Lu2Hf2O7 (Cm) by DFT-HSE06 => calculated band gap 5.4 eV